First-principles data

- hexagonal Mn$_4$AlC$_2$As (P$\bar{6}$m2), (11$\bar{2}$0) face, 5.8 Å thin film: r²SCAN (remark: doubtful) work function Φ 4.4 eV
- trigonal Hf$_4$S$_4$SeTe$_3$ (P3m1), O$_{S}$ (site 2 of 4), sublattice concentration 1/12: r2SCAN+D3(BJ) unit-cell edge length a 3.727 Å, cell length c 25.24 Å, average distance from the dopant site to its 3 nearest neighbors 2.125 Å, change in average atomic volume -1.241 %
- orthorhombic SrFeSn$_3$ intermetallic (Fmm2): PBEsol average DOS within approximately ±0.4 eV of the Fermi level 0.690 states/eV per atom, electron spin polarization in an energy window around E$_F$ -34.97 %, maximum local spin moment 1.336 Bohr magnetons
- orthorhombic Au$_8$Ag$_3$Al$_2$ intermetallic (Cmmm), Si$_{Al}$, sublattice concentration 1/4: r²SCAN unit-cell edge length a 7.643 Å, b 15.00 Å, cell length c 4.187 Å, average distance from the dopant site to its 8 nearest neighbors 2.570 Å, change in average atomic volume 0.377 %
- monoclinic In$_8$Sn$_3$ intermetallic (C2/m), (1 1 0) face, 13.0 Å thin film: HSE06 (remark: doubtful) average DOS within approximately ±0.2 eV of the Fermi level 0.393 states/eV per atom
- tetragonal vanadium antimonide V$_5$Sb$_4$ (I4/m), Mo$_{V}$ (12-fold site), sublattice concentration 1/15: OFR2 average DOS within approximately ±0.4 eV of the Fermi level 0.723 states/eV per atom
- monoclinic barium hafnium sulfide Ba$_2$HfS$_4$ (P2$_1$/m), Cl$_{S}$ (site 1 of 3), sublattice concentration 1/16: PBEsol computed largest spacing between adjacent energy levels near the Fermi level 2.297 eV, computed electronic gap between occupied and empty levels 0.000 eV
- orthorhombic SrAg$_2$InGa intermetallic (Imm2), (0 1 0) face, 4.5 Å thin film: HSE06 average DOS within approximately ±0.2 eV of the Fermi level 0.460 states/eV per atom
- tetragonal LaHf$_2$Ir$_2$ intermetallic (I4/mmm), neutral Hf$_{La}$, 25 atoms/cell: TASK average DOS within approximately ±0.4 eV of the Fermi level 0.743 states/eV per atom
- Pd$_2$Au$_8$Ag intermetallic, film, in (110) orientation,, thickness ≈ 8 Å, indices referred to the ordered cell, Cu substituted for the outermost Au: PBEsol avg. NN distance r$_{NN}$ 2.680 Å, z$_{max}$ − z$_{min}$ of the atomic positions 6.590 Å, nearest-neighbour separation between a substitutional atom and the host film 2.519 Å
- Ba2CoAgN (P4/mmm), Fe substituting for Co, 1 in 6: PBEsol (remark: doubtful: the cells may differ in a second way, such as a distortion that only some of them made, so their differences needn't come from the stated change) substitutional energy 0.3 eV
- tetragonal FeCo$_8$ intermetallic (I4/mmm): PET-OMat-S (machine-learned potential) G$_H$ 86.87 GPa, Hill Young's modulus E$_H$ 223.5 GPa, elastic stiffness c11 316.8 GPa, elastic stiffness c12 65.66 GPa, elastic stiffness c13 141.9 GPa, elastic stiffness c33 236.2 GPa